DFT results

formula & space group & case & theory & result \\
\hline
Hg$_{2}$Cd$_{2}$MgS$_{5}$ & R3m, #160 & at 2 GPa & PET-OMat-S (machine-learned potential) & volume per atom 24.9 Å^3/atom \\
SnTaVS6 & P312 & - & TM & density of states within about 0.4 eV of the Fermi energy 0.461 states/eV per atom; spin polarisation near the Fermi level 54.68 %; largest atomic spin magnetic moment 1.325 μB \\